Simulation summary

- HfZrO4 [Pc], Y on Hf's site next to a vacancy of O, polar orthorhombic phase, Hf and Zr in alternate (001) planes, charge 0, spin 1/2, on the O site with 2 Hf and 1 Zr at a mean 2.11 Å, about C1 symmetry, nucleus: Zr with 6 O at 2.03 to 2.22 Å, with the most spin: HSE06 f-projected spin magnetization within the atom's PAW sphere 0.001 electrons
- C [Fd-3m], Sb on C's site, charge 0, spin 1/2, about C3v symmetry, nucleus: Sb with 7 C at 1.87 to 2.58 Å, part of the defect and with the most spin: HSE06 (remark: the cell is far too small for this state) f-projected spin magnetization within the atom's PAW sphere 0.002 electrons
- monoclinic ZrO2, carbon-lanthanum pair (C_O–La_Zr), charge 0, spin 1/2, on the O site with 4 Zr at a mean 2.21 Å, about C1 symmetry, nucleus: Zr with 6 O at 2.03 to 2.22 Å and 1 C at 2.54 Å, 2.54 Å from the atom with the most spin: HSE06 f-projected spin magnetization within the atom's PAW sphere 0.001 electrons